DFT results

At the DFT-LDA level, a (11-20) slab of InHfSe<sub>2</sub> (R3m, #160) (slab thickness = 5.4 Å) shows a surface energy of 0.79 J/m^2. According to hybrid DFT (HSE06), As substituting for Se (3-fold site) in Bi2Se3O10 (C2/c) (1 in 6) has a calculated largest spacing between adjacent energy levels near the Fermi level of 2.435 eV, a calculated energy separation between the highest filled and lowest empty states of 2.150 eV, a net spin magnetic moment per cell of 1 μ_B and a maximum spin magnetic moment on a single atom of 0.158 μ_B. At the DFT (r2SCAN) level, Nb5W4 (I4/mmm) shows an a-axis length of 9.731 Å and a c lattice constant of 3.219 Å. According to DFT (r2SCAN), a neutral Cu interstitial in Zn3Se2Te (P3m1) (24-atom cell) (remark: doubtful) has a net spin magnetic moment per cell of 0.101 μ_B and a maximum spin magnetic moment on a single atom of 0.013 μ_B. At the DFT-LDA level, a (10-10) slab of NiCa<sub>6</sub>As<sub>2</sub> (P-62m, #189) (slab thickness = 6.8 Å) shows a work function φ of 2.54 eV. According to DFT (PBEsol), substitutional Sn on the Ga site in a sheet of GaSF (sublattice concentration 1/12) has a net spin magnetic moment per cell of 1 μ_B and a maximum spin magnetic moment on a single atom of 0.161 μ_B. At the PET-OMat-S (machine-learned potential) level, PtTiZr<sub>4</sub> (Amm2, #38) shows a formation enthalpy of -0.32 eV/atom. According to DFT (PBEsol), a (100) slab of AgCa<sub>2</sub> (I4/mmm, #139) (slab thickness = 3.7 Å) has a work function φ of 3.29 eV.